First-principles data

transition-state theory on optB88-vdW//r2SCAN+rVV10 run on amorphous SiO2 with 4.1 OH per nm², reaction O-H* + AlEt3 → O-AlEt2* + C2H6 (AlEt3 = triethylaluminium) at a full inhibitor layer of (dimethylamino)trimethylsilane (bound by SiMe3(NMe2) + H* → SiC3H9* + C2H7N; 2.8 per nm²), less one molecule per cell,, 1.45 nm² cell, gas at 10 Pa (remark: not checked against measurements; one patch of a glass that a learned potential made; the slab has a lower form; with estimated vibrations) finished: log10 of net reaction events per site per second at 150 °C, disregarding competing reactions = 3.7, log10 of net reaction events per site per second at 250 °C, disregarding competing reactions = 2.6, log10 of net reaction events per site per second at 350 °C, disregarding competing reactions = 1.8
transition-state theory on rev-vdW-DF2//r2SCAN+rVV10 run on bare W(110), reaction toluidine → C7H8N* + H* (by N-H scission; toluidine = p-toluidine), 1.13 nm² cell, gas at 10 Pa (remark: this method missed its lab check on sticking probabilities; assumes that the H is carried off; with estimated vibrations) finished: log10 of net reaction events per site per second at 150 °C, disregarding competing reactions = 3.7, log10 of net reaction events per site per second at 250 °C, disregarding competing reactions = 4.3, log10 of net reaction events per site per second at 350 °C, disregarding competing reactions = 4.3, log10 of net reaction events per site per second at 450 °C, disregarding competing reactions = 4.3